NaBiRu2O6 (space group #99) was studied in DFT-PBE, where its mass per unit volume equals 6.994 g/cm³, its nearest-neighbor distance averaged over all atoms equals 2.054 Å, its a-axis lattice constant equals 5.770 Å, its lattice parameter c equals 3.781 Å and its average Ru-site bond length (6 nearest neighbors) equals 1.998 Å.

Within DFT-PBEsol, a nanosheet of GeTe is found to have an average in-plane Young's modulus Y_2D of 49.56 N/m.

CaTi2SnO6 (space group #225) was studied in DFT (LDA), where its m_e* equals 0.54 m₀.

Within DFT-PBE, SnGe (space group P63/mmc) is found to have a DOS near E_F (about ±0.2 eV) of 0.505 states/eV per atom.

Within GFN1-xTB (tight binding), Ge3C (space group #187) is found to have an average volume per atom of 18.9 A^3/atom.

Within vdW-DF-cx, Mn2Ni4MgGa (space group #166) is found to have a magnetization M of 1.04 μB/atom.

RbLiS (space group #194) (lattice fixed to that of KLiS) was studied in DFT-PBE, where its bulk elastic modulus equals 38 GPa.

Sr2PdO3 (space group #71) was studied in GW (G₀W₀@PBEsol), where its calculated direct band gap equals 1.968 eV.